r²SCAN gives GaPaS4 (space group I41/amd) a hole mass (in the ab plane) of 1.1 m_e and a hole mass (along c) of 0.84 m_e.
r²SCAN+rVV10 gives CuI2Cl (space group #11) a hole mass (at 4° from the normal to the ab plane) of 1.5 m_e, a hole mass (at 4° from a) of 2.6 m_e and a hole mass (along b) of 5.1 m_e.
r²SCAN gives AgGaSeS (space group #24) a hole mass (along c) of 0.68 m_e, a hole mass (along b) of 1.1 m_e and a hole mass (along a) of 1.2 m_e.
r²SCAN gives K3BiCd2O6 (space group C2/m) a hole mass (at 6° from a) of 2.2 m_e, a hole mass (along b) of 4.7 m_e and a hole mass (at 6° from the normal to the ab plane) of 7.8 m_e.
r²SCAN predicts that La2MoO4(SeO3)2 (space group #2) has a hole mass (at 14° from the normal to the ac plane) of 6.4 m_e and a hole mass (at 14° from a) of 34 m_e.
r²SCAN gives In2ZrF6 (space group P-3m1) a hole mass (in the ab plane) of 0.24 m_e and a hole mass (along c) of 4.9 m_e.
r²SCAN+rVV10 gives AuNbS3 (space group P21/m) a hole mass (along b) of 0.11 m_e, a hole mass (at 6° from a) of 1.9 m_e and a hole mass (at 6° from the normal to the ab plane) of 6.1 m_e.
r²SCAN+rVV10 gives Rb3Y2UTe6 (space group C2/m) a hole mass (along b) of 6.2 m_e and a hole mass (along a) of 6.2 m_e.
r²SCAN predicts that ordered Ge0.5Si0.5 (space group #51) has a hole mass (along a) of 0.13 m_e, a hole mass (along c) of 0.28 m_e and a hole mass (along b) of 0.72 m_e.
r²SCAN+rVV10 predicts that BaPaTaS6 (space group #163) has a hole mass (in the ab plane) of 1.4 m_e and a hole mass (along c) of 1.9 m_e.
r²SCAN+U+rVV10 predicts that KMgTiCl6 (space group #15) has a hole mass (at 6° from a) of 3.7 m_e and a hole mass (at 6° from the normal to the ab plane) of 17 m_e.
r²SCAN gives CsNdP4O12 (space group #14) a hole mass (at 4° from a) of 14 m_e.
r²SCAN predicts that La3SiO2N3 (space group #42) has a hole mass (along b) of 0.70 m_e, a hole mass (along a) of 0.81 m_e and a hole mass (along c) of 3.5 m_e.
r²SCAN predicts that 54R-ZnS has a hole mass (in the ab plane) of 1.1 m_e and a hole mass (along c) of 2.2 m_e. In experiments on ZnS (hexagonal), the hole mass is 1.4 m_e (along c, heavy hole). In experiments on ZnS (wurtzite, P63mc), the hole mass is 0.48 m_e (in the basal plane, A valence band).
r²SCAN+rVV10 predicts that Tl2UPu2Se6 (space group #12) has a hole mass (along b) of 0.82 m_e, a hole mass (at 2° from a) of 1.1 m_e and a hole mass (at 2° from the normal to the ab plane) of 10 m_e.
r²SCAN+rVV10 predicts that Na3Ca2TaSe6 (space group #12) has a hole mass (along a) of 0.54 m_e, a hole mass (along b) of 0.63 m_e and a hole mass (normal to the ab plane) of 2.4 m_e.
r²SCAN+rVV10 predicts that K2AgPaSe4 (space group #10) has a hole mass (at 6° from a) of 0.62 m_e, a hole mass (along b) of 1.0 m_e and a hole mass (at 6° from the normal to the ab plane) of 3.5 m_e.
r²SCAN+rVV10 predicts that WO(Se2O5)(SeO3) (space group #9) has a hole mass (at 5° from a) of 4.3 m_e, a hole mass (along b) of 19 m_e and a hole mass (at 5° from the normal to the ab plane) of 27 m_e.
r²SCAN+rVV10 gives Ba2SnBi2 (space group Cmc21) a hole mass (along b) of 0.15 m_e, a hole mass (along a) of 0.16 m_e and a hole mass (along c) of 1.0 m_e.
r²SCAN predicts that Li5YO4 (space group P2/m) has a hole mass (at 4° from [101]) of 0.67 m_e, a hole mass (at 6° from [10−1]) of 5.3 m_e and a hole mass (along b) of 14 m_e.
r²SCAN gives K3PbIrO6 (space group #167) a hole mass (in the ab plane) of 21 m_e and a hole mass (along c) of 0.22 m_e.
r²SCAN gives Sr3MgV2O9 (space group #164) a hole mass (in the ab plane) of 1.9 m_e and a hole mass (along c) of 2.5 m_e.
r²SCAN+rVV10 gives TlPdH2F8 (space group P-1) a hole mass (at 4° from the normal to the bc plane) of 4.3 m_e and a hole mass (along b) of 11 m_e.
r²SCAN gives RbScO2 (space group #194) a hole mass (in the ab plane) of 3.1 m_e and a hole mass (along c) of 3.2 m_e.